Simulation summary

| Formula | Space group | Method | Result |
|---|---|---|---|
| Pd₇AuSb₂ | I4/mmm | DFT (r2SCAN) | number of electrons in occupied 5p states per Sb atom 3.2; antimony 5p band centre (filled states only, Fermi level at zero) -4.36 eV |
| Sc₄Ru₂CuGa | R3̄m | DFT (r2SCAN) | N(EF) 0.51 per eV per atom |
| PbS₂O₃ | Pbca | r²SCAN shifted to the HSE06 gap + SOC | direct absorption onset at α = 1 μm⁻¹ 4.13 eV; calculated absorption onset energy minus bandgap 0.01 eV; direct absorption onset at α = 10 μm⁻¹ 4.32 eV; direct-transition absorption coefficient α(589 nm) 0.00 per μm; ideal solar conversion efficiency of a 0.5 micron thick PV cell without phonon-assisted absorption 0.0 % |
| KLiS | P4/nmm | DFT (r2SCAN) | Pugh ratio (K/G) 1.61; speed of sound (longitudinal) 5.28 km/s; shear wave velocity 3.08 km/s; mean acoustic wave velocity 3.42 km/s; Debye temperature θD 366 K; theoretical minimum κL 0.82 W/m·K |